- SiO2 (amorphous, 4.1 surface F per nm²), surface O atom (bonded to Si, and to Al of the adsorbate; 2.1 Å below the adsorbate-free surface's top heavy atom) beside reacted AlMe2Cl (split into CH3AlCl (on O) and CH3 (on Si)), surface coverage 0.69 nm⁻²: HSE06 ΔSCF on r2SCAN+rVV10 geometries (remark: its lab check passed, but had no case like this; one small patch, and a learned potential made the glass; the surface is metastable, as it has a lower form; other products may be lower) O 1s XPS peak position on a binding-energy scale zeroed at the adsorbate-free surface's vacuum level and calibrated with one measured line 537.35 eV, O 1s binding energy shift relative to the substrate peak -1.45 eV